We ran r²SCAN+rVV10 on a shorted capacitor of polar (Pca21) ZrO2 (001) between V(110) electrodes (8 cation planes thick, bcc V strained to fit the film, abrupt single-domain model, polarization counted from cubic fluorite, at the interface that the polarization points away from) (remark: not checked against measurements) and found that its interplanar distance from the film's interfacial cation layer to the nearest electrode plane is 2.70 angstrom, its vertical buckling in the electrode's terminating layer at the interface is 0.28 angstrom, its σ_Bader (electrode half next to the interface) is 4.64 e/nm², its mean Bader charge q_Bader of the film's outermost O is -1.36 e and its maximum O–cation rumpling at the film's termination (positive for O outward) is 1.44 angstrom. When an iron atom occupying a hafnium lattice site (Fe_Hf) in monoclinic hafnium oxide (total magnetic moment 5 μB for q = -1 and 4 μB for q = -2) is calculated with DD-r²SCAN (remark: such values missed their lab check), the Franck–Condon shift dFC in charge state -1, from the geometry of charge state -2 is 0.98 eV, the mean number of phonons emitted (Huang–Rhys factor) on relaxing in charge state -1 from the charge -2 geometry is 18, the effective phonon frequency ħΩ for charge state -1 in the -1/-2 configuration coordinate diagram is 49 meV, the Franck–Condon shift dFC in charge state -2, from the geometry of charge state -1 is 0.99 eV, the mean number of phonons emitted (Huang–Rhys factor) on relaxing in charge state -2 from the charge -1 geometry is 18 and the effective phonon frequency ħΩ for charge state -2 in the -1/-2 configuration coordinate diagram is 47 meV. When Pd3In in Pm-3m, #221 (cell and coordinates from the r²SCAN meta-GGA) is calculated with r²SCAN+SOC + Boltzmann transport with a constant relaxation time (remark: the same calculation in r2SCAN missed its lab check on Hall coefficients for a constant mean free path; the mean Hall coefficient's sign depends on the scattering that is assumed), the ordinary RH at 295 K (low-field limit, negative if electron-like) is -0.784 ×10⁻¹⁰ m³/C. We ran r²SCAN on carbon in an interstitial position adjacent to hydrogen in an interstitial position (C_i–H_i) in diamond cubic silicon in Fd-3m, #227 (charge 0, C1 symmetry, local vibrational mode: the highest of 7, mainly a stretch of C-H) and found that its anharmonic fundamental wavenumber without mode coupling is 2796 cm⁻¹, its anharmonic first-overtone frequency is 5435 cm⁻¹, its anharmonically corrected fundamental band position after H-to-D exchange is 2080 cm⁻¹, its anharmonicity-corrected H/D isotopic wavenumber ratio is 1.344 and its relative anharmonic correction to the harmonic frequency is -5.1 %. When ytterbium-doped ZrO2, monoclinic P21/c polymorph, 6.25% cation-site substitution, 1.56% of O sites vacant as compensation (σ = 0, single SQS configuration, Zr30Yb2O63) is calculated with r²SCAN+rVV10 (remark: not checked against measurements), the shortest axis of the pseudocubic unit cell is 5.146 angstrom, the bpc (apc ≤ bpc ≤ cpc) is 5.238 angstrom and the largest pseudocubic lattice parameter is 5.304 angstrom. When the reaction C2H5S* → C2H5* + S* at a full inhibitor layer of ethanethiol (bound by EtSH → C2H5S* + ½ H2; 6.3 per nm²) on bare Ru(0001) surface (cell footprint 1.57 nm²) is calculated with transition-state theory on r²SCAN+rVV10 (remark: this method missed its lab check on layers' densities and losses), the Arrhenius activation energy of the forward reaction at 250 °C is 0.82 eV, the log10 of the forward-reaction A-factor (in 1/s) at 250 °C is 13.1, the log10 of the first-order rate constant of the forward reaction in s⁻¹ at 250 °C is 5.2 and the log10 of the forward turnover frequency in s⁻¹ at 250 °C, neglecting the reverse reaction is 5.2. When a Zn atom (bonded to 4 O; 3.81 Å from the defect) at an O vacancy holding one H (charge -1; as H on metal; the missing O was bonded to 1 In, 1 Ga and 1 Zn; nearest metals Ga at 1.7 Å, In at 2.1 Å, Zn at 2.5 Å, Ga at 2.9 Å and Ga at 3.1 Å) in amorphous In-Ga-Zn oxide (In:Ga:Zn = 1:2:1) is calculated with r²SCAN (remark: such values missed their lab check; a learned potential made the glass; it may ionize in a larger cell; metals trap two of the electrons, and in HSE06 such forms are almost never as stable as charge +1), the C_Q (e²qQ/h) of ⁶⁷Zn is 17.1 MHz and the EFG asymmetry parameter η is 0.54. We ran r²SCAN on the recoil ejection of WCl from the surface of initially adsorbate-free W(110) slab with Cl added at an areal density of 4.7 nm⁻² (kick along the outward normal to the group WCl as a whole with ligands that it shared with its neighbours, which has 10 W-W, 1 W-Cl and 2 Cl-W bonds to the surface and whose W lies 1.83 Å below the highest atom, 0.85 nm² cell at 0 K) (remark: this method missed its lab check on differences between elements' cohesive energies) and found that its neutral WCl removal energy at frozen geometry is 10.35 eV. We ran rev-vdW-DF2 on O_Se in freestanding 1L WSe2 (2H phase, biaxial strain ε = +4%) and found that its thermodynamically stable charge state with the Fermi level at mid-gap is 0.00 e. When the gas-phase dissociative electron attachment e⁻ + CoCl(NH2) → Co(NH2) + Cl⁻ is calculated with B2GP-PLYP-D3(BJ)//ωB97X-D3(BJ) (remark: not checked against measurements; an electronic state is unsure), the thermodynamic threshold energy at 0 K is 1.18 eV. When the aqueous oxidation of the Si-B bond of SiH2(OH)-BH3⁻ (a cluster model of boron-doped silicon) by H2O2 (3 further explicit waters, etchant at 1 mol/L, one-step oxidation) is calculated with ωB97M-V/SMD//B3LYP-D4 (remark: this method missed its lab check; the change with temperature is unreliable; B3LYP-D4 and ωB97M-V disagree, so the saddle may be misplaced; probably too high, as this functional overestimates saddles with a long O-O bond), the maximum Gibbs energy rise from the reactants or any minimum to a later transition state at 80 °C is 153.8 kJ/mol and the log10(k_Eyring/s⁻¹) per bond at 80 °C with 1 mol/L etchant is -9.9. When one H2 molecule in Al2O3 glass is calculated with r²SCAN+rVV10 (remark: not checked against measurements; a learned potential made the glass), the median over 5 cells of the minimum solution energy (relative to the free gas, negative if bound) is 0.08 eV and the median of the minimum-energy-site solution energies of 5 cells (ZPVE included, free gas as reference, negative means bound) is 0.21 eV.